DFT-HSE06 run on cubic perovskite BaMoO3, potassium at the barium position (K_Ba), 1 out of 8 (remark: doubtful: it includes the strain energy of another functional's geometry) finished: substitution energy = 1.69 eV
DFT-HSE06 run on MgHg3Se4 (space group P-43m), Br substituting for Se, 1 in 16 (remark: doubtful: it includes the strain energy of another functional's geometry) finished: substitution energy = 0.27 eV
DFT-r2SCAN run on hexagonal Y2Fe3Si (space group P63/mmc) (remark: doubtful; without LO-TO splitting) finished: highest phonon wavenumber at q = 0 (without LO–TO splitting) = 258 cm^-1
DFT-r2SCAN run on rhombohedral Mg2Au4AgAl (space group R-3m), (11-20) surface, 11.4 Å slab finished: mean nearest-neighbor separation = 2.696 Å, distance between the top and bottom atomic planes of the slab = 9.362 Å, min. internuclear distance = 2.570 Å
DFT-HSE06 run on tetragonal Y2CuNi3Ge4 (space group P-4m2), arsenic at the germanium position (As_Ge) (site 2 of 3), 1 out of 12 finished: electronic density of states near the Fermi level (within about 0.4 eV) = 0.324 states/eV per atom
PET-OMat-S (machine-learned potential) run on Ir5ZnAl4 (space group P4/mmm) finished: average volume per atom = 13.7 Å3/atom
DFT-r2SCAN run on hexagonal Pd6Sb2P (space group P-62m), (10-10) surface, 18.0 Å slab finished: electronic density of states near the Fermi level (within about 0.2 eV) = 0.438 states/eV per atom
DFT-PBEsol run on monoclinic potassium tetrafluoromanganate(III) (KMnF4) (space group P21/c), neutral native potassium interstitial (K_i), cell size N_atoms = 24 finished: net μ_spin per cell = 17 μB, largest single-site spin moment (m_max) = 3.631 μB
PET-OMAD-S (machine-learned potential) run on monoclinic Nb2Te3 (space group P21/m), (010) surface, 3.6 Å slab finished: specific surface energy = 0.76 J/m2
DFT-PBEsol run on rhombohedral TaNb4VN6 (space group R3), iron at the vanadium position (Fe_V), 1 out of 4 finished: substitution energy = 2.35 eV
DFT-r2SCAN run on tetragonal Ti2VCN2 (space group I4/mmm) finished: electronic density of states near the Fermi level (within about 0.2 eV) = 0.400 states/eV per atom
rev-vdW-DF2 run on monoclinic SnHfNb2S8 (space group P2/m), neutral missing sulfur atom (V_S) (next to 1 Nb and 2 Sn), 24-atom supercell, elemental reference states (remark: doubtful: it includes the strain energy of another functional's geometry) finished: E_f = 0.85 eV